Task: estimate the DFT-PBEsol result for the (010) surface of BiAsS3 (Pnma) (7.5 Å film).
Answer: electron affinity 4.09 eV

Q: What does HSE06+D3 give for a free-standing 2D crystal of TaSe2H (R3m) (2 layers)?
A: The electron affinity is 3.50 eV.

Q: What does DFT-PBEsol give for the (100) face of K3InBr4 (I4/mmm) (9.8 Å film)?
A: The electron affinity is 1.95 eV.

Q: What does HSEsol+SOC give for a free-standing 2D crystal of InTaOBr4 (C2) (4 layers)?
A: The electron affinity is 5.06 eV.

Q: What does TASK give for a free-standing 2D crystal of Sb2SeTe2 (P21/m) (1 layer)?
A: The electron affinity is 3.87 eV.

Q: What does DFT-PBEsol give for the (100) face of Rb2NbO3F (I4mm) (10.0 Å film)?
A: The electron affinity is 3.24 eV.

Task: estimate the WC result for the (100) face of Ag2S3 (Fdd2) (15.0 Å film).
Answer: electron affinity 4.39 eV

Task: estimate the DFT-HSE06 result for the (10-10) surface of BeZn2STe2 (P63mc) (10.4 Å film).
Answer: electron affinity 3.30 eV

Q: What does DFT-HSE06 give for the (010) face of Pb3SnSe2Te2 (Cm) (4.4 Å film)?
A: The electron affinity is 3.27 eV.

Q: What does WC give for the (11-20) face of B3P2As (P3m1) (8.1 Å film)?
A: The electron affinity is 4.85 eV.

Q: What does DFT-HSE06 give for the (11-20) face of YScAl2N4 (R3m) (7.8 Å film)?
A: The electron affinity is 1.95 eV.

Q: What does DFT-r2SCAN give for the (11-20) surface of RbLi2YCl6 (R-3) (6.5 Å film)?
A: The electron affinity is 2.19 eV.